Calculated properties

At the r²SCAN level, AgTiTeO6 (C2/c) shows an electron effective mass at 17° from [101] of 1.3 m0, a me* along b of 2.0 m0 and an electron effective mass at 18° from [10−1] of 6.8 m0. According to r²SCAN, V3Ni7 (C2/m) has a partial DOS of V 3d states at EF per eV and V atom of 0.96 and a partial DOS of Ni 3d states at EF per eV and Ni atom of 0.42.